crystal  case  method  remark  RMS field spread σ_B of the whole In, Ga and H EPR hyperfine pattern about its center of gravity [mT]  rms EPR linewidth ΔB_rms (whole pattern, In, Ga and H hyperfine structure, top-contributing nucleus left out) [mT]  normalized participation ratio of the spin density (~170-atom cell)
reduced-density amorphous InGaZnO4 (ρ = 5.53 g cm⁻³)  O vacancy (charge +1; the missing O was bonded to 3 In and 1 Ga; nearest metals Ga at 1.8 Å, In at 2.3 Å, In at 2.5 Å, In at 2.7 Å and Ga at 3.3 Å)  HSE06 on r²SCAN geometries  not checked against measurements; a learned potential made the glass; this form is never the stable one in HSE06  116.9  12.1  0.024